Crystal & Symmetry & Functional & Volume [Å³ per atom] \\
\hline
SrMo$_{2}$N$_{3}$ & P$\bar{6}$m2 & r2SCAN & 11 \\
CsSiN2H & C2/c & r2SCAN & 16 \\